Simulation summary

Crystal  System  Functional  Remark  Quadrupole coupling C_Q of ¹⁷O [MHz]  Field-gradient asymmetry η
amorphous InGaZnO4 generated with a cooling rate of 270 K/ps  O atom (bonded to 1 In and 2 Ga; 3.84 Å from the defect) at an O vacancy (charge 0; the missing O was bonded to 2 In and 1 Ga; nearest metals Ga at 1.6 Å, In at 1.7 Å, In at 2.5 Å, In at 3.5 Å and In at 3.5 Å)  r2SCAN meta-GGA  such values missed their lab check; a learned potential made the glass  4.56  0.64